hexagonal K₃Ge₂Nb₃O₁₃ (space group No. 189) by r2SCAN meta-GGA -> mean Bader charge (K) 0.87 e, mean Bader charge (Ge) 2.50 e, mean Bader charge (Nb) 2.94 e, mean Bader charge (O) -1.26 e
tetragonal copper manganese oxide CuMn₂O₄ (space group No. 141) by r²SCAN+U -> mean Bader charge (Cu) 1.06 e, mean Bader charge (Mn) 1.83 e, mean Bader charge (O) -1.18 e
YCuIn (space group P-62m) by r2SCAN meta-GGA -> mean Bader charge (Y) 1.61 e, mean Bader charge (Cu) -1.08 e, mean Bader charge (In) -0.53 e
LiTlZrCl6 (space group P-31c) by r²SCAN+rVV10 -> mean Bader charge (Li) 0.91 e, mean Bader charge (Tl) 0.80 e, mean Bader charge (Zr) 2.46 e, mean Bader charge (Cl) -0.70 e
orthorhombic Nb-V-Mo compound NbV₂Mo (space group No. 51) by r2SCAN meta-GGA -> mean Bader charge (Nb) 0.28 e, mean Bader charge (V) 0.18 e, mean Bader charge (Mo) -0.63 e
orthorhombic La-Al-Sn compound La₄Al₃Sn (space group No. 25) by r2SCAN meta-GGA -> mean Bader charge (La) 1.23 e, mean Bader charge (Al) -1.00 e, mean Bader charge (Sn) -1.91 e
tetragonal lanthanum rhodium arsenide LaRhAs (space group No. 109) by r2SCAN meta-GGA -> mean Bader charge (La) 1.61 e, mean Bader charge (Rh) -0.80 e, mean Bader charge (As) -0.82 e
rhombohedral titanium vanadium selenide TiVSe₃ (space group No. 148) by r2SCAN meta-GGA -> mean Bader charge (Ti) 1.68 e, mean Bader charge (V) 1.29 e, mean Bader charge (Se) -0.99 e
cubic Ba-Be compound BaBe₁₃ (space group No. 226) by r2SCAN meta-GGA -> mean Bader charge (Ba) 1.03 e, mean Bader charge (Be) -0.08 e
Ba4CaZr5O15 (space group P4/mmm) by r2SCAN meta-GGA -> mean Bader charge (Ba) 1.58 e, mean Bader charge (Ca) 1.67 e, mean Bader charge (Zr) 2.65 e, mean Bader charge (O) -1.41 e
LaZnBiO (space group P4/nmm) by r2SCAN meta-GGA -> mean Bader charge (La) 1.98 e, mean Bader charge (Zn) 0.31 e, mean Bader charge (Bi) -0.93 e, mean Bader charge (O) -1.37 e
garnet-type Ca₃In₂Ge₃O₁₂ by r2SCAN meta-GGA -> mean Bader charge (Ca) 1.63 e, mean Bader charge (In) 2.02 e, mean Bader charge (Ge) 2.43 e, mean Bader charge (O) -1.35 e